According to hybrid DFT (HSE06), an As-vacancy defect near the interface of pseudomorphically strained In₀.₅Ga₀.₅As on InP(001) (6.6 Å into the In0.5Ga0.5As from interface 1, at a site bonded to 2 Ga + 2 In) (remark: one site in one model) has a total spin magnetisation in charge state +1 of 0.00 μ_B and a d_min(In–In) across the vacancy, q = +1 of 3.06 angstrom.
According to hybrid DFT (HSE06), an N vacancy with added F near the interface of Si2N2O on Si(001) (0.2 Å into the Si from interface 1) (remark: one site in one model) has a total spin magnetisation in charge state 0 of 0.00 μ_B, a minimum bond length at the F atom (F–Si bond), charge state 0 of 1.637 angstrom and an IAO charge on the fluorine atom (q = 0) of -0.54 e.
According to hybrid DFT (HSE06), Si on Ga's site near the interface of amorphous Al2O3 on amorphous InGa3Zn2O8 (0.3 Å into the amorphous InGa3Zn2O8 from interface 1, at a site bonded to 4 O) (remark: one site in one model) has a total spin magnetisation in charge state +1 of 0.00 μ_B, a minimum bond length at the Si atom (Si–O bond), charge state +1 of 1.631 angstrom and an IAO charge on the silicon atom (q = +1) of 1.73 e.
At the hybrid DFT (HSE06) level, V_O defect in the interface region of HfO₂ on Ge(001) (3.4 Å into the amorphous HfO2 from interface 1, the upper (001) face of Ge against HfO2, at a site bonded to 3 Hf) (remark: one site in one model; the defect moves or rebonds away from this site) shows a total spin magnetisation in charge state 0 of 0.00 μ_B and a d_min(Hf–Hf) across the vacancy, q = 0 of 3.91 angstrom.
According to hybrid DFT (HSE06), Ge_In near the a-HfO₂/a-In₃GaZn₂O₈ interface (0.7 Å into the amorphous In3GaZn2O8 from interface 2, at a site bonded to 6 O) (remark: one site in one model) has a total spin magnetisation in charge state 0 of 1 μ_B, a minimum bond length at the Ge atom (Ge–O bond), charge state 0 of 1.829 angstrom, an IAO charge on the germanium atom (q = 0) of 1.17 e and a max. Hirshfeld spin per atom (Ge, q = 0) of 0.42 μ_B.
According to DFT (r2SCAN), an extra Y atom in hydrogenated amorphous silicon carbide (SiC:H) with 42% H (charge 0, mean over cells' lowest sites) (remark: the glass is a bond-switching model; charge or spin leaves the guest in some cells) has a net spin magnetization of 1 μ_B.
At the hybrid DFT (HSE06) level, an O vacancy with added H near the interface of Al2O3 on As-terminated In0.5Ga0.5As(001) (1.8 Å into the amorphous Al2O3 from interface 1, the upper As-terminated (001) face of In0.5Ga0.5As against Al2O3) (remark: one site in one model) shows a total spin magnetisation in charge state +1 of 0.00 μ_B, a minimum bond length at the H atom (H–Al bond), charge state +1 of 1.685 angstrom and an IAO charge on the hydrogen atom (q = +1) of -0.22 e.
According to hybrid DFT (HSE06), the C vacancy near the interface of a SiO₂ layer on 4H-SiC(11̄00) (1.2 Å into the 4H-SiC from interface 2, at a site bonded to 4 Si) (remark: one site in one model) has a total spin magnetisation in charge state +1 of 1 μ_B, a d_min(Si–Si) across the vacancy, q = +1 of 3.04 angstrom and a max. Hirshfeld spin per atom (Si, q = +1) of 0.64 μ_B.
At the hybrid DFT (HSE06) level, O-site N with added H close to the a-Al₂O₃/a-InGaZn₄O₇ interface (0.3 Å into the amorphous Al2O3 from interface 1) (remark: one site in one model) shows a total spin magnetisation in charge state +4 of 0.00 μ_B.
At the hybrid DFT (HSE06) level, a V_O–2H complex near the Si₄O₅N₂/Si(001) interface (0.6 Å into the amorphous Si4O5N2 from interface 1) (remark: one site in one model) shows a total spin magnetisation in charge state +2 of 0.00 μ_B.
At the hybrid DFT (HSE06) level, H interstitial near the interface of a-Al₂O₃ and the (2̄01) face of β-phase Ga₂O₃ (4.2 Å into the amorphous Al2O3 from interface 2, bonded to 1 O at charge +1, bonded to 2 Al at charge -1) (remark: one site in one model) shows a total spin magnetisation in charge state +1 of 0.00 μ_B, a minimum bond length at the H atom (H–O bond), charge state +1 of 0.971 angstrom and an IAO charge on the hydrogen atom (q = +1) of 0.41 e.
At the hybrid DFT (HSE06) level, C on Ga's site with added H near the interface of Al2O3 on GaN(0001) (5.9 Å into the GaN from interface 1, the Ga face, (0001), of GaN against Al2O3) (remark: one site in one model; the passivant doesn't stay bonded at the defect) shows a total spin magnetisation in charge state +2 of 0.00 μ_B.
According to HSE06-D3(BJ) on r2SCAN+rVV10 geometries, one H atom interacting with a free-standing 1H-MoS₂ monolayer containing one V_S on its top face (at the transition state for passing through) has a total magnetic moment μ_tot (spin contribution) of 1 μ_B, a max. antiparallel local moment (PAW sphere, absolute value) of 0.28 μ_B, a magnitude of the largest atomic moment in its PAW sphere of 0.66 μ_B and a calculated zone-center energy gap in a periodic sheet of 80 atoms of 1.41 eV.
At the hybrid DFT (HSE06) level, the V_O + 2H defect close to the orthorhombic Hf₀.₅Zr₀.₅O₂(100)/amorphous SiO₂ interface (5.7 Å into the amorphous SiO2 from interface 1) (remark: one site in one model) shows a total spin magnetisation in charge state +2 of 0.00 μ_B.
At the hybrid DFT (HSE06) level, an O vacancy with 2 N in place of 2 O beside it near the interface of orthorhombic Hf0.5Zr0.5O2(100) on amorphous Al2O3 (0.7 Å into the amorphous Al2O3 from interface 1) (remark: one site in one model) shows a total spin magnetisation in charge state +1 of 1 μ_B and a max. Hirshfeld spin per atom (N, q = +1) of 0.74 μ_B.
According to hybrid DFT (HSE06), a Si vacancy near the interface of Si3N4 on Si(001) (1.2 Å into the Si from interface 1, at a site bonded to 2 N + 2 Si) (remark: one site in one model; the defect moves or rebonds away from this site; its rebonding leaves an atom further out short of a bond) has a total spin magnetisation in charge state -1 of 1 μ_B, a shortest N–Si separation across the vacancy, charge state -1 of 1.71 angstrom and a max. Hirshfeld spin per atom (Si, q = -1) of 0.47 μ_B.
According to hybrid DFT (HSE06), V_Si near the interface of HfO₂ over SiO₂ on Si(001) (3.0 Å into the Si from interface 1, the upper (001) face of Si against SiO2, at a site bonded to 4 Si) (remark: one site in one model) has a total spin magnetisation in charge state 0 of 0.00 μ_B and a d_min(Si–Si) across the vacancy, q = 0 of 2.84 angstrom.
According to HSE06-D3(BJ) on r2SCAN+rVV10 geometries, one O₂ molecule on a freestanding defect-free InSe single layer (at the transition state for passing through) (remark: the gas bonds to the opening on its way, and may stay there; the molecule can also react with the sheet) has a total magnetic moment μ_tot (spin contribution) of 2 μ_B and a calculated zone-center energy gap in a periodic sheet of 64 atoms of 1.02 eV.
According to r2SCAN+rVV10, a single Br atom on suspended graphene containing a double vacancy (where it lands) (remark: the spin state depends on the k-mesh) has a total magnetic moment μ_tot (spin contribution) of 0.00 μ_B.
According to r2SCAN+rVV10, one He atom on free-standing graphene with a four-atom hole (one C and its three neighbours) (at the transition state for passing through) (remark: the spin state depends on the k-mesh) has a total magnetic moment μ_tot (spin contribution) of 1 μ_B.
At the hybrid DFT (HSE06) level, V_O + 2 H near the a-SiO₂/a-InGaZnO₄ interface (6.3 Å into the amorphous InGaZnO4 from interface 2) (remark: one site in one model; the passivant doesn't stay bonded at the defect; its depth differs with its charge) shows a total spin magnetisation in charge state +4 of 0.00 μ_B.
At the hybrid DFT (HSE06) level, a near-interfacial germanium vacancy in a SiO₂/Si₀.₇₅Ge₀.₂₅ heterostructure ((110) orientation, Si₀.₇₅Ge₀.₂₅ strained to match Si) (6.8 Å into the Si0.75Ge0.25 from interface 1, at a site bonded to 1 Ge + 3 Si) (remark: one site in one model; the defect moves or rebonds away from this site) shows a total spin magnetisation in charge state -3 of 1 μ_B, a d_min(Si–Si) across the vacancy, q = -3 of 2.41 angstrom and a max. Hirshfeld spin per atom (Si, q = -3) of 0.19 μ_B.
At the hybrid DFT (HSE06) level, interstitial H near the interface of HfO2 on Si(001) (0.5 Å into the Si from interface 2, the lower (001) face of Si against HfO2, bonded to 1 O at charge +1, bonded to 2 Hf at charge -1) (remark: one site in one model) shows a total spin magnetisation in charge state 0 of 1 μ_B, a minimum bond length at the H atom (H–Si bond), charge state 0 of 1.577 angstrom, an IAO charge on the hydrogen atom (q = 0) of -0.08 e and a max. Hirshfeld spin per atom (Si, q = 0) of 0.23 μ_B.
According to hybrid DFT (HSE06), an O vacancy with 2 N in place of 2 O beside it near the interface of monoclinic HfO2(001) on amorphous SiO2 (0.7 Å into the monoclinic HfO2 from interface 1) (remark: one site in one model; the defect moves or rebonds away from this site) has a total spin magnetisation in charge state -2 of 0.00 μ_B.